- Ba3SrNi in Cc, #9: r2SCAN+rVV10 size of the Ni NMR quadrupolar coupling CQ 7.05 MHz, highest Ni NQR frequency 3.59 MHz
- La2TaMoN5 in P21: r2SCAN stiffness matrix element C11 136 GPa, stiffness matrix element C12 42.2 GPa
- BaHgS2 in Pmc21: HSE06+SOC intrinsic σ/τ along the a axis at 900 K 5.6e-05 ×10¹⁸ per Ω m s, undoped electrical conductivity over relaxation time along the b axis at 900 K 1.5e-05 ×10¹⁸ per Ω m s, undoped electrical conductivity over relaxation time along the c axis at 900 K 2.4e-05 ×10¹⁸ per Ω m s
- MnCuZn4 in P4/mmm, #123: r2SCAN+SOC MAE per unit volume -0.37 MJ/m³, magneto-crystalline anisotropy energy E_MCA -0.19 meV per magnetic atom